Calculated properties

NiTm2BaO5 (Pnma, orthorhombic) by r2SCAN+U => largest spin moment within a sphere without 4f moments 1.61 μB, best other order less best altermagnet -0.8 meV per magnetic atom
scheelite-type CrTbO4 by r2SCAN+U => largest spin moment within a sphere without 4f moments 0.80 μB
SmCoGa2 (Cmmm) by r²SCAN => largest spin moment within a sphere without 4f moments 1.29 μB
Co4DyBaO7 (Cmc2_1, orthorhombic) by r2SCAN+U => largest spin moment within a sphere without 4f moments 2.77 μB, best other order less best altermagnet -11 meV per magnetic atom
FeDyGe2 (P2_1/m, monoclinic) by r²SCAN => largest spin moment within a sphere without 4f moments 1.75 μB
PrFeSi2 (Cmcm) by r²SCAN => largest spin moment within a sphere without 4f moments 2.25 μB
Co4NdB4 (P4_2/n, tetragonal) by r²SCAN => largest spin moment within a sphere without 4f moments 0.57 μB
Ba3HoRu2O9 (P63/mmc) by r²SCAN => largest spin moment within a sphere without 4f moments 1.36 μB, best other order less best altermagnet -92 meV per magnetic atom
double perovskite OsNd2LiO6 by r²SCAN => largest spin moment within a sphere without 4f moments 1.34 μB, best other order less best altermagnet -1.6 meV per magnetic atom
GaCoNd (Pnma, orthorhombic) by r²SCAN => largest spin moment within a sphere without 4f moments 1.54 μB, best other order less best altermagnet -6.0 meV per magnetic atom
Co4Nd2Ba2O11 (P2/m, monoclinic) by r2SCAN+U => largest spin moment within a sphere without 4f moments 2.61 μB
DyCoSn (Pnma) by r²SCAN => largest spin moment within a sphere without 4f moments 1.62 μB, mean spin splitting in the top 1 eV of filled states 0.045 eV, mean spin splitting in the bottom 1 eV of empty states 0.064 eV, best other order less best altermagnet 13 meV per magnetic atom
GaNiEr3S7 (P6_3, hexagonal) by r²SCAN => largest spin moment within a sphere without 4f moments 1.36 μB, mean spin splitting in the top 1 eV of filled states 0.026 eV, mean spin splitting in the bottom 1 eV of empty states 0.013 eV, best other order less best altermagnet -0.1 meV per magnetic atom
NiNdO2 (P4/mmm, tetragonal) by r2SCAN+U => largest spin moment within a sphere without 4f moments 1.11 μB
ReTbBa2O6 (Fm-3m, cubic) by r²SCAN => largest spin moment within a sphere without 4f moments 0.86 μB
Mn2NdBaO5 (P4/mmm, tetragonal) by r2SCAN+U => largest spin moment within a sphere without 4f moments 3.69 μB